Compound  Space group  Case  Theory  Remark  Result
amorphous In-Ga-O with In:Ga = 2:1  -  O atom (of a hydroxyl; neighbours Ga at 1.92 Å (which has 4 O), Ga at 2.17 Å (5 O), In at 2.37 Å (6 O); H at 0.994 Å; 0.99 Å from the defect) at interstitial H (charge +1; as a hydroxyl; nearest metals Ga at 2.2 Å, Ga at 2.5 Å, In at 2.7 Å, In at 2.8 Å and Ga at 2.8 Å)  r2SCAN with a full core hole  such values missed their lab check; a learned potential made the glass  defect-induced shift of the same atom's O K-edge onset 1.71 eV; shift in the center of gravity of the O K-edge absorption relative to the same atom without the defect 0.74 eV
zincblende ZnTe  -  copper-for-zinc substitution, most stable configuration of each charge state  DD-r2SCAN  not checked against measurements  Ω_rel for q = -1 with EF at the valence-band maximum -8.3 Å3; Ω_rel for q = -1 with EF at the conduction-band minimum -25.2 Å3; linear strain dependence of the formation energy under in-plane biaxial tension on (001), defect charge -1, Fermi level pinned at the valence band edge 24 meV/%; strain coefficient of the formation energy for uniaxial stress along [110], tension positive, charge state q = -1, EF = VBM 12 meV/%
Sn segregated at the Σ5 (310)[001] symmetric tilt grain boundary in fcc Ir  -  solute swapped for an Ir atom 0.6 Å from the plane of the boundary, one per 0.94 nm² of boundary area  r²SCAN  this method missed its lab check  dopant or impurity segregation energy, bulk Ir substitutional site as zero (negative if trapped) -0.75 eV
metal-insulator-metal stack of monoclinic (010) ZrO2 with (001) TiN electrodes and an additional oxygen dose of 5.5 × 10¹⁴ atoms/cm²  -  Ti atom (bonded to 5 N at 1.96 to 2.19 Å and 1 Cl at 2.49 Å; bonded to the added Cl; 2.4 Å into the electrode from the electrode's outer plane) at Cl on N's site (in the electrode's outer plane) in a stack  LAK ΔSCF on r2SCAN geometries  atoms' shifts narrowly missed their lab check; one small model of the interface  Ti 2p core-level shift relative to the same atom in the defect-free structure -0.27 eV
acetylacetone (enol) adsorbed on Ge(111), with one Cl on each top Ge atom  -  molecular adsorption, coverage 0.80 nm⁻²  r2SCAN+rVV10  not checked against measurements  binding energy to the surface (negative if bound) -0.40 eV
α-Al2O3  R-3c  interstitial Ru, charge +1, spin 1/2, about Ci symmetry, nucleus: Al with 6 O at 1.84 to 2.05 Å, 2.84 Å from the atom with the most spin, mean of 2 alike  HSE06  the isotropic part lacks core polarization  isotropic hyperfine parameter a for ²⁷Al -3.16 MHz; axial part b of the aluminum-27 hyperfine interaction (A∥ = A_iso + 2b) 0.70 MHz
monoclinic ScAl7N8  Cm  molybdenum interstitial, ordered alloy  r²SCAN  -  molybdenum Bader net charge at a total defect charge of -3 -0.74 e
otherwise bare InN(10-10)  -  reaction NH2* + H* → NH* + H2(g) (elimination from an adsorbed fragment; the group's H leaves with the other site's H, and its N atom bonds to that site) at two bonded surface atoms (In-NH2 and N-H), 1.61 nm² surface cell  HSE06-D3(BJ)//r2SCAN+rVV10  not checked against measurements; a higher saddle may lie on the way; the surface rearranged as it relaxed  energy barrier 4.10 eV; activation energy of the reverse reaction starting from an intermediate 1.32 eV
rhombohedral Bi2Se3  R-3m  Pt on Bi's site  r2SCAN+rVV10 with HSE06 band edges  spin-orbit coupling matters here, and is left out; less sure for a partly filled d or f shell; a charge may not be stable; this method missed its lab check  (-1/+1) transition level above the valence band 0.73 eV; (-1/+1) transition level below the conduction band 0.08 eV
otherwise clean Si(001)-2×1, with its top layer of Ge  -  reaction AsH2* → AsH* + H* (decomposition of an adsorbed fragment; the group's H moves to a surface Ge atom that is two bonds from its site, and its As atom bonds to a surface Ge atom that is two bonds from its site) at the two atoms of one dimer (Ge-AsH2 and Ge-H), 2.36 nm² cell  rev-vdW-DF2//r2SCAN+rVV10  not checked against measurements; a bare dimer is flat rather than buckled in some state  ΔE to the best-site product found -0.26 eV
hexagonal TaN  P-6m2  Fe impurity, element-rich limits at μi = μi(pure element) or where a vacancy formation energy reaches zero, other compounds neglected  r²SCAN  this method missed its lab check; may not be converged with the cell's size; this route is in doubt  equilibrium activation energy for diffusion by the N vacancy mechanism, relative to its most stable site (Ta-rich limit) 8.57 eV; activation energy for N-vacancy-mediated diffusion at equilibrium under N-rich conditions, referenced to the most stable site 16.53 eV
NO adsorbed on the Mo(110) surface precovered with 1.7 × 10^14 C6H6/cm²  -  surface cell area 1.75 nm²  rev-vdW-DF2  -  net charge of the adsorbed species by Bader analysis -1.46 e; adsorption-induced work function change 0.08 eV; highest harmonic wavenumber of the adsorbate 663 cm-1
single Rh atom adsorbed on W(100)  -  -  RPBE  the same calculation in r2SCAN+rVV10 missed its lab check on barriers  lowest hopping diffusion barrier 0.842 eV; second-lowest directional hopping barrier for surface diffusion 0.949 eV; exchange diffusion barrier with a surface atom 1.425 eV
In-Ga-Zn oxide (amorphous, 2:3:1 metal atomic ratio)  -  O atom (bonded to 3 Ga; 3.38 Å from the defect) at interstitial H (charge -1; as a hydroxyl; nearest metals Ga at 2.4 Å, Ga at 2.5 Å, In at 2.6 Å, Ga at 2.7 Å and In at 2.9 Å)  r²SCAN  not checked against measurements; a learned potential made the glass; it may ionize in a larger cell; metals trap two of the electrons, and in HSE06 such forms are almost never as stable as charge +1; without the cell's charged background, about 0.2 eV higher per unit of positive charge; with the core hole its sign may differ  initial-state O 1s binding energy relative to the average for oxygen in the defect-free film 0.87 eV; O 1s BE shift (initial state only, same atom, defective minus pristine) 0.12 eV
hydroxylated α-cristobalite SiO2(101) (single silanols, 4.9 OH/nm²)  -  band of the O-H stretch of OH bonded to Hf (the 3rd highest in wavenumber of 3 such; one mode per cell) at the reacting site before the step Hf-O-H* + ZnEt2 → Hf-O-ZnEt* + C2H6 (earlier: HfCl4 binds at O-H and loses Cl as HCl, then H2O replaces the grafted group's Cl with OH, releasing HCl (three times)), cell area 1.6 nm²  r2SCAN+rVV10  -  avg. bond length (stretching bonds) 0.962 Å; k∥ (Cartesian, interatomic, along the bond) 49.6 eV/Å²
wurtzite GaN  P63mc  phosphorus–manganese defect pair (P_N–Mn_Ga), charge 0, spin 2, about C3v symmetry, nucleus: Ga with 4 N at 1.92 to 1.96 Å, 3.25 Å from the atom with the most spin, mean of 6 alike  HSE06  the isotropic part lacks core polarization  isotropic hf interaction constant a of ⁶⁹Ga 16.5 MHz; dipolar hyperfine coupling T(⁶⁹Ga) (A∥ = A_iso + 2T) 1.03 MHz